Calculated properties

| compound | symmetry | system | method | remark | polaron stabilization energy [eV] |
|---|---|---|---|---|---|
| BaCuScS3 | Cmcm | self-trapped electron | r2SCAN meta-GGA | no self-trapped carrier was found | 0.00 |